We ran RPBE on rescaled rev-vdW-DF2 geometries on a layer of atomic N on the Si-terminated tetragonal WSi2(112) surface (9.7 N atoms/nm²) (remark: the same calculation in rev-vdW-DF2 missed its lab check on pure metals; the layer reconstructs the surface, and other reconstructions may be lower; metastable, as a structure with one of the layer's atoms under the surface lies lower) and found that its average adsorption energy per N atom relative to NH3(g) − 3/2 H2(g), negative if exothermic is 0.46 eV.